{"formula": "cubic ordered AlSb0.75As0.25", "sg": "P-43m", "case": "interstitial titanium, ordered alloy", "xc": "r2SCAN+rVV10", "net atomic charge of Ti from Bader analysis, defect charge state +2 [e]": 1.15, "net atomic charge of Ti from Bader analysis, defect charge state +1 [e]": 0.96}